Computed values

Ba2RuFeO6 [Fm-3m], Ir substituting for Fe, 1 in 4 by WC (remark: not the ground state; doubtful) → largest on-site spin moment 3.556 μB